Simulation summary

compound & system & functional & remark & result \\
\hline
the reaction MoO2F2* + B* → MoO2F* + BF* on Mo(110) precovered with 23.2 B per nm² & 1.12 nm² cell & harmonic transition-state theory on RPBE//rev-vdW-DF2 & may be too fast, as any rise to the separated fragments isn't counted & log10 of the forward rate constant in s⁻¹ (200 °C, per site at unit coverages) 4.4; log10 of the forward rate constant in s⁻¹ (300 °C, per site at unit coverages) 5.8; log10 of the forward rate constant in s⁻¹ (400 °C, per site at unit coverages) 6.8 \\
dissociation step *CHCHC(CCH)CHC → *CHCC(CH)CHC + *CH on the (10$\bar{1}$5) facet of Ru & - & harmonic transition-state theory on RPBE//rev-vdW-DF2 & - & log10 of the forward rate constant in s⁻¹ (200 °C) 0.8; log10 of the forward rate constant in s⁻¹ (300 °C) 3.0; log10 of the forward rate constant in s⁻¹ (400 °C) 4.6; log10 of the backward rate constant in s⁻¹ (300 °C, per site at unit coverages) 2.5 \\
detachment of CH$_{2}$CCH$_{2}$ from surface-bound Ir(CH$_{2}$CCH$_{2}$), with both CH$_{2}$CCH$_{2}$ and Ir staying adsorbed, on Ir(211) & - & harmonic transition-state theory on rev-vdW-DF2 & this method missed its lab check on barriers & log10 of the forward rate constant in s⁻¹ (200 °C) 3.6; log10 of the forward rate constant in s⁻¹ (300 °C) 5.3; log10 of the forward rate constant in s⁻¹ (400 °C) 6.4; log10 of the backward rate constant in s⁻¹ (300 °C, per site at unit coverages) 6.8 \\
acetylacetonate transfer from adsorbed Al(acac) to the Cu(111) surface to leave a bare Al adatom & acac: acetylacetonate & harmonic transition-state theory on optB88-vdW//rev-vdW-DF2 & the same calculation in rev-vdW-DF2 missed its lab check on barriers & log10 of the forward rate constant in s⁻¹ (200 °C) -11.5; log10 of the forward rate constant in s⁻¹ (300 °C) -7.2; log10 of the forward rate constant in s⁻¹ (400 °C) -4.2; log10 of the backward rate constant in s⁻¹ (300 °C, per site at unit coverages) 12.3 \\
reaction CH$_{2}$CHCHCO* + O* → CHCHCHCO* + OH* on the Rh(111) surface & - & harmonic transition-state theory on RPBE//rev-vdW-DF2 & - & log10 of the forward rate constant in s⁻¹ (200 °C, per site at unit coverages) -3.3; log10 of the forward rate constant in s⁻¹ (300 °C, per site at unit coverages) -0.4; log10 of the forward rate constant in s⁻¹ (400 °C, per site at unit coverages) 1.6; log10 of the backward rate constant in s⁻¹ (300 °C, per site at unit coverages) 2.7 \\